Computed values

1. NaBi3O4Cl2 in Amm2: r²SCAN V/N 18.5 Å3/atom
2. CrGeNbO6 in P42nm: r2SCAN+U V/N 10.4 Å3/atom
3. KIn3Cl4 in P2/c: r2SCAN+rVV10 V/N 29.3 Å3/atom
4. samarium iron garnet (Sm3Fe5O12): r2SCAN+U V/N 12.3 Å3/atom
5. BiCdO3 in R3: r²SCAN V/N 14.4 Å3/atom
6. Ac2NpO6 in Pnnm: r²SCAN V/N 20.1 Å3/atom
7. Hf3P in P42/n: r²SCAN V/N 18.9 Å3/atom
8. CaLa2Pd4As4 in Pmmm: r²SCAN V/N 20.8 Å3/atom
9. CsPuSnI6 in P312: r2SCAN+rVV10 V/N 50.0 Å3/atom
10. MnIn2SnCl6 in R-3: r2SCAN+U+rVV10 V/N 27.9 Å3/atom
11. SrNi4Bi12 in Im-3: r2SCAN+rVV10 V/N 26.3 Å3/atom
12. Ba6Au5P in Immm: r²SCAN V/N 31.4 Å3/atom